DFT results

* Al2As6BGaIn2 (space group P1), P1 ordering, 60% unlike pairs: PET-OMAD-S+D3(BJ) (machine-learned potential) enthalpy of formation -0.11 eV/atom
* Ti4GaSiC2 (space group P-6m2): PET-OMat-S (machine-learned potential) compression modulus 144 GPa
* Al5N3PBi (space group R3m): r2SCAN average volume per atom 15.6 Å^3/atom
* Mn2CoGe (space group F-43m): r²SCAN-L (remark: doubtful) average volume per atom 11.8 Å^3/atom
* As4N3NaO6 (space group P6/mmm): HSE06+D3(BJ) calculated direct band gap 4.419 eV, direction-averaged hole mass m_h (harmonic mean) 1.627 m_e, median photon energy of the optical transitions 8.486 eV
* C5H6N2O5 (space group P-1), P = 6 GPa: evGW0@r²SCAN calculated energy gap 4.79 eV
* beta-MoSi2, uniaxially strained by +3% along [0001]: HSE06 calculated direct band gap 1.175 eV, energy relative to the unstrained structure 13.47 meV per atom, σ_uniaxial (tensile > 0) 10.67 GPa
* Hf2ZrSn2Se10 (hafnium zirconium tin selenide) (space group P-3m1): LDA calculated energy gap 0.25 eV